Simulation summary

Formula & Space group & Case & Functional & Theoretical band gap [eV] & lab value \\
\hline
ZrNbSb & I4/mmm & - & TM & 0.00 & - \\
LaH₂I & P-3m1 & - & HSE06+D3 & 2.99 & - \\
ZnSe & P3m1 & +3% biaxial strain parallel to (0001), zero out-of-plane strain & r2SCANh & 2.16 & unstrained ZnSe (phase not stated): band gap 2.7 eV (300 K, direct; zincblende and wurtzite not distinguished) \\
MgP₄ & P2₁/c & - & HISS & 1.49 & - \\
ordered W₀.₅Mo₁.₅Ta₀.₅Nb₀.₅ & Cmm2 & - & HSE03 & 0.00 & - \\
RbPtH2 & Cmcm & - & hybrid DFT (HSE06) & 0.00 & - \\
ZrPt₂SSe₅ & P3m1 & +2.25% [0001] uniaxial strain, lateral dimensions fixed & HSE06+D3(BJ) & 0.00 & - \\
VIr3 & Pm-3m & at 6 GPa & DFT-LDA & 0.00 & - \\
NbPt & P4/nmm & cell parameters taken from WPt & DFT (r2SCAN) & 0.00 & unstrained NbPt (phase not stated): band gap 0 eV (a metal, no gap) \\
CdGe2I6 & C2/m & - & DFT-LDA & 1.73 & - \\
ZrSe & P6₃mc & - & DFT (PBEsol) & 0.00 & - \\
Cs₂MgI₃Br & Immm & - & HISS & 4.35 & - \\